DFT results

Task: estimate the r2SCAN+rVV10 result for CuBiP2Se6 (monolayer, CuInP2S6-type) (uniform polarization reversal at fixed lattice, starting with the dipole pointing up, s is the path length over all atoms) (remark: not checked against measurements).
Answer: relative energy at s = 0.33 Å 25.1 meV per 10-atom cell, relative energy at s = 0.71 Å 62.8 meV per 10-atom cell, relative energy at s = 1.01 Å 67.9 meV per 10-atom cell, relative energy at s = 1.29 Å 74.2 meV per 10-atom cell, relative energy at s = 1.79 Å 52.8 meV per 10-atom cell and relative energy at s = 2.13 Å 29.0 meV per 10-atom cell

Task: estimate the harmonic transition-state theory on optB88-vdW//rev-vdW-DF2 result for the reaction MoH2Cp2* + H* → MoH2(Cp)* + CpH* on Mo(111) (remark: the same calculation in rev-vdW-DF2 missed its lab check on barriers; the saddle is only one stage's, and another may be higher; the barrier may be far too high, as the path may not begin at the reactant's lowest pose; DFT didn't follow the whole path).
Answer: lg(k_rev/s⁻¹) at 300 °C, site-normalised, unit coverages -1.3

Q: What does DFT-HSE06 give for the N(O)-Sc(Zr) complex in monoclinic ZrO2 (minimum-energy configuration at every charge state) (remark: the spin is unsure; not checked against measurements)?
A: The lowest eigenvalue of the elastic dipole tensor in charge state +2, with the Fermi level at the VBM (positive for lattice expansion) is -3.7 eV, the intermediate principal value of the elastic dipole tensor (positive = expansive) for charge state +2, Fermi level at the VBM is 0.7 eV and the highest principal component of the elastic dipole tensor, P_max (charge state +2, Fermi level at the valence band maximum, positive for expansion of the host) is 9.3 eV.

Task: estimate the HSE06 on r2SCAN+rVV10 geometries result for zincblende Zn0.67Mg0.33O with 4.17% Ti and 4.17% charge-compensating vacancies on the cation sublattice (relaxed lattice parameters and positions (zero stress), one Zn28Mg16Ti2O48 SQS, no configurational averaging) (remark: not checked against measurements).
Answer: energy above the wurtzite phase 47.5 meV per formula unit

Task: estimate the DFT-r2SCAN result for F on O's site in amorphous In-Zn oxide (In:Zn = 1:1) (remark: a learned potential made the glass; not checked against measurements; the sites that gave a value needn't be typical; some of the neutral vacancies are shallow in r2SCAN, and may ionise in a larger cell).
Answer: standard deviation over sites of the Fermi level, counted upwards from the conduction band minimum, at which the ion takes two electrons and parts into a neutral O vacancy and a distant ion (charge +1) 0.20 eV

Q: What does DFT-HSE06 give for the C(O)-Nb(Hf) complex in monoclinic HfO2 (charge -2, spin 1/2, on the O site with 4 Hf at a mean 2.20 Å, about C1 symmetry, nucleus: Nb with 1 C at 1.99 Å and 6 O at 2.10 to 2.36 Å, part of the defect and with the most spin) (remark: transition-metal guests' couplings missed their lab check; much of the isotropic part may be the PAW potential's error; the PAW potential put a test molecule's isotropic part far off; the orbital term is left out, and may be large)?
A: The A_iso(⁹³Nb) is -310 MHz.

Q: What does r2SCAN molecular dynamics give for a recoil event initiated on the selenium sublattice of WSe2 (2H phase, W coordination 3, 150 atoms, 0 K, r2SCAN+rVV10 a and c, Miller-Bravais recoil direction [-0.18 -0.82 1 0.12], 50° from the nearest bond, impact parameter 0.8 Å relative to the W atom 4.1 Å ahead, one trajectory, recoil energy 51.4 eV)?
A: The primary knock-on atom (PKA) kinetic energy Ek at a simulation time of 61.3 fs is 6.59 eV, the primary knock-on atom (PKA) kinetic energy Ek at a simulation time of 91.77 fs is 3.14 eV, the primary knock-on atom (PKA) kinetic energy Ek at a simulation time of 139.07 fs is 0.51 eV, the primary knock-on atom (PKA) kinetic energy Ek at a simulation time of 205.62 fs is 3.81 eV, the primary knock-on atom (PKA) kinetic energy Ek at a simulation time of 311.57 fs is 1.44 eV and the primary knock-on atom (PKA) kinetic energy Ek at a simulation time of 463.52 fs is 3.14 eV.

Q: What does DFT-r2SCAN give for an O atom (bonded to 4 Zn; 2.92 Å from the defect) at an O vacancy holding two H (charge +2; as one H on metal and a hydroxyl; the missing O was bonded to 4 Zn; nearest metals Zn at 1.9 Å, Zn at 1.9 Å, Zn at 2.3 Å, Zn at 2.9 Å and Zn at 3.1 Å) in amorphous Ga-Zn oxide (Ga:Zn = 1:5) (remark: such values missed their lab check; a learned potential made the glass)?
A: The ¹⁷O QCC (C_Q) is -2.10 MHz and the electric field gradient asymmetry parameter is 0.30.

Task: estimate the DFT-r2SCAN result for interstitial B in amorphous MoN (seeded in the largest open-volume sites and relaxed, site-averaged) (remark: a learned potential made the glass).
Answer: net Bader charge on B in the relaxed resting position 1.69 e, QTAIM atomic volume of B at the equilibrium position 3.5 Å³, atomic magnetic moment of B at a local energy minimum 0 μ_B and shortest B–X distance (X = any atom), relaxed geometry 1.48 angstrom

Q: What does DFT-r2SCAN give for a Zn atom (neighbours O at 1.88, 1.93 and 1.99 Å; H at 1.65 Å; nearest metal Ga at 2.88 Å; 1.65 Å from the defect) at an O vacancy holding one H (charge +1; as H on metal; the missing O was bonded to 1 Ga and 2 Zn; nearest metals Zn at 2.0 Å, Ga at 2.1 Å, Zn at 2.3 Å, Ga at 2.9 Å and Ga at 3.2 Å) in amorphous Ga-Zn oxide (Ga:Zn = 1:1) (remark: such values missed their lab check; a learned potential made the glass)?
A: The QCC C_Q for Zn-67 is 15.6 MHz and the electric field gradient asymmetry parameter is 0.67.

Task: estimate the HSE06 on r2SCAN+rVV10 geometries result for Al,H-codoped polar orthorhombic Hf0.5Zr0.5O2 (Pca2₁) with Al on 6.25% of cation sites and H on 3.12% of anion sites (zero stress, single Hf15Zr15Al2O62H2 SQS cell, homogeneous polarization switching with polar and spacer layers interchanged) (remark: not checked against measurements; the saddle didn't fully converge; the band's highest image may be no saddle).
Answer: activation barrier for ferroelectric switching 53.3 meV per formula unit

Task: estimate the DFT-HSE06 result for a Si dangling bond (backed by three O) with added CH3 near the interface of SiO2 on Si0.75Ge0.25(110) strained to Si (4.3 Å into the amorphous SiO2 from interface 2) (remark: one site in one model; the site was built around H, so may be tight; a lower structure may be missing; not checked against measurements).
Answer: passivation reaction energy (negative if exothermic) exchanging atoms with graphite and H2 molecules (Fermi level at mid-gap of Si0.75Ge0.25) -2.70 eV and energy of passivation by CH4 with release of 1/2 H2 (exothermic if negative), Fermi level at mid-gap of Si0.75Ge0.25 -1.33 eV

Q: What does RPBE give for Zn segregated at the Σ9 (114)[1-10] symmetric tilt grain boundary in fcc Rh (areal solute density 1/1.23 nm⁻²) (remark: only its sign in r2SCAN was checked against measurements; the fracture surfaces are metastable)?
A: The Rice-Wang strengthening energy per solute atom (positive = strengthening, negative = embrittling), solute in its most stable site on either fracture surface is -0.51 eV.

Q: What does HSE06 on r2SCAN geometries give for an O atom (bonded to 3 In and 1 Ga; 2.67 Å from the defect) at an O vacancy holding two H (charge 0; as two H on metals; the missing O was bonded to 2 In and 1 Ga; nearest metals Ga at 2.0 Å, In at 2.0 Å, In at 2.2 Å, Ga at 3.2 Å and Ga at 3.4 Å) in a-InGaZnO (In:Ga:Zn = 3:2:1) (remark: such values missed their lab check; a learned potential made the glass)?
A: The ¹⁷O QCC (C_Q) is 1.58 MHz.

Task: estimate the r2SCAN+rVV10 result for the band of the symmetric Ru-O stretch of OH bonded to three Ru (one mode per cell) at the reacting site after the step H2O → OH* + H* (H2O dissociates at a bond to H) on clean Ru(0001) surface (cell covering 1.0 square nanometres) (remark: the product may have lower forms).
Answer: mean bond length ⟨r⟩ of the stretching bonds 2.176 angstrom and Cartesian interatomic force constant along the bond 3.9 eV/Å²

Q: What does ωB97M-V/C-PCM//B3LYP-D4 give for the aqueous cleavage of the Si-C bond of SiF3-C(SiH3)3 (a cluster model of SiC or SiCO) by F⁻ (3 further explicit waters, etchant at 1 mol/L, associative path) (remark: this method missed its lab check; no saddle was found, so a constrained structure stands in for it; in ωB97M-V/SMD it lies below a neighboring minimum, so is no barrier from that side)?
A: The ΔG_TS1 relative to the sum of the isolated reactants (Si–F bond making, T = 25 °C) is 45.1 kJ mol⁻¹.

Q: What does rev-vdW-DF2 give for the band of the antisymmetric Mo-F stretch of F bonded to Mo and W (mixed with the W-F stretch of F bonded to Mo and W; 2 modes per cell) at the reacting site after the step MoF6 → MoF5* + F* on clean W(110) surface (cell covering 1.1 square nanometres) (remark: not checked against measurements; the product may have lower forms)?
A: The per-cell infrared absorption intensity for light polarized normal to the surface is 1.0 km/mol.

Task: estimate the HSE06 on r2SCAN geometries result for interstitial Co atom at an intrinsic stacking fault (ISF) on (111) in Ge in No. 227 (q = +1) (remark: not checked against measurements).
Answer: segregation energy at the lowest-energy site in the fault (negative = bound) 0.162 eV

Q: What does r2SCAN on r2SCAN+rVV10 geometries give for one H2 molecule in amorphous-phase Sc2O3 (at one cell's bottleneck, in a ring of 3 Sc and 3 O atoms, centred 1.8 Å from the nearest atom of the undisturbed glass, closest contact H to Sc 1.94 Å) (remark: not checked against measurements; a learned potential made the glass; for the intact gas, which may also react with the glass)?
A: The percolation barrier for permeation through the glass, measured from the free gas is 2.03 eV and the migration energy Em (deepest site to the peak of the lowest-barrier path across the glass) is 1.80 eV.

Task: estimate the DFT-r2SCAN result for Sn on Si's site next to interstitial H in α-quartz SiO2 in P3221 (in its lowest form at each charge) (remark: not checked against measurements).
Answer: E(+/0) - E_VBM 3.32 eV, shift per unit pressure of the (+1/0) defect level measured from the valence band edge, ET − EV 124 meV/GPa and pressure coefficient of the energy separation from the (+1/0) level up to the CBM -31 meV/GPa

Q: What does harmonic transition-state theory on r2SCAN+rVV10//rev-vdW-DF2 give for the dissociation of adsorbed N2H4 into 2 adsorbed NH2 on Ir(211) with 9.1 preadsorbed NH per nm² (1.09 nm² of surface per periodic cell) (remark: the same calculation in rev-vdW-DF2 missed its lab check on clean surfaces' barriers; the barrier may be too high, as the path starts above the reactants' lowest state; the saddle has no imaginary mode on a rigid slab; the layer rearranges into a higher form than its reference, and a lower one may exist; the barrier may be too low, as DFT didn't follow the whole path; any barrier to entering the layer is left out)?
A: The log10 of the reactive sticking coefficient at 300 °C, neglecting site blocking by the layer is -1.2.

Q: What does DFT-r2SCAN give for a C₃-back-bonded Si dangling bond near the polar-face interfaces of nitrided SiO2 with 4H-SiC (0.7 Å into the 4H-SiC from interface 1, the Si face, (0001), of 4H-SiC against nitrided SiO2, total charge 0, reaction: Si-H + HCl → Si-Cl + H2) (remark: one path at one site in one model; the products have a lower arrangement; only H's modes are counted; not checked against measurements)?
A: The ZPE correction to the forward barrier (H) is -0.084 eV, the zero-point energy of the transition state minus that of the reactant state, with deuterium is -0.059 eV, the ZPE correction to the reverse activation energy (H) is -0.082 eV, the zero-point energy correction to the reverse barrier for deuterium is -0.058 eV, the reaction ZPE change, products minus reactants, with ¹H is -0.002 eV and the zero-point energy correction to the reaction energy, with deuterium is -0.002 eV.

Task: estimate the DFT-r2SCAN result for a Ge vacancy near the HfO2/Ge(001) interface (0.5 Å into the Ge from interface 1, the upper (001) face of Ge against HfO2, at a site bonded to 2 Ge + 2 O, Fermi level at the VBM of Ge, against Ge) (remark: one site in one model; includes a wider rearrangement of the stack; not checked against measurements).
Answer: E^f (q = 0) 0.13 eV and E^f (q = -1) 0.33 eV

Q: What does PBEsol on r2SCAN geometries give for Al on Mo's site (1.0 Å outside the electrode's outer plane; nearest its centre are Al at 0.0 Å, O at 1.8 Å and O at 1.9 Å) in a stack of amorphous Al2O3 between Mo(110) electrodes with 6.2 more O per nm² (remark: atoms' shifts narrowly missed their lab check; one small model of the interface; the stack has a lower, rebuilt form)?
A: The change in initial-state Al 2p binding energy caused by the defect at one atom 3.1 Å from its centre is -0.04 eV, the initial-state Mo 3d core-electron binding energy shift (ΔCEBE) induced by the defect on one atom lying 3.2 Å from its centre, the lower in value of 2 classes at that radius is -0.07 eV, the initial-state ΔBE(Mo 3d) due to the defect (avg. of 2 atoms, higher ΔBE of 2 site types 3.2 Å from defect center) is 0.01 eV, the change in initial-state O 1s binding energy caused by the defect at one atom 3.3 Å from its centre is -0.18 eV, the change in initial-state Mo 3d binding energy caused by the defect at one atom 3.4 Å from its centre is -0.08 eV and the average initial-state Mo 3d BE shift due to the defect for 2 atoms 3.5 Å from its center is -0.07 eV.